Simulation summary

- Os3CoTa3TiSb4 (space group R3m), (01-15)-oriented surface, spin polarization neglected: r²SCAN (remark: may be polar) surface energy 2.1 J/m²
- magnesium silicon nitride (space group Pmc21): r²SCAN V/N 11 A^3/atom
- BiInS2 (space group P21/m), (11-1) surface: r²SCAN+rVV10 surface energy 0.3 J/m²
- AlPtNb4Ta2 (space group Pmmm), (211)-oriented surface: r²SCAN surface energy 2.4 J/m²